Computed values

We ran r2SCAN+rVV10 on polar orthorhombic Hf0.5Zr0.5O2 (space group Pca2_1) with 12.5% of the cations replaced by Y and 6.25% by Mo (σ = 0, single SQS configuration, Hf13Zr13Y4Mo2O64) and found that its average transverse effective charge Z*T of Y is 4.06 e, its average transverse effective charge Z*T of Hf is 5.28 e, its average transverse effective charge Z*T of Zr is 5.34 e, its average transverse effective charge Z*T of Mo is 6.16 e and its average transverse effective charge Z*T of O is -2.60 e. We ran r2SCAN on BAs:Si (F-43m, [Si] = 2.3×10²¹ cm⁻³, 6.25% of the B sublattice) (periodic charge-neutral doping, pristine r2SCAN lattice constants, SOC not included) (remark: the same calculation in HSE06 missed its lab check) and found that its m*e,opt of the undoped host in the RBA at matched carrier density is 0.404 mₑ and its ħω_p (unscreened, undoped host in the RBA, equal electron density) is 2.79 eV.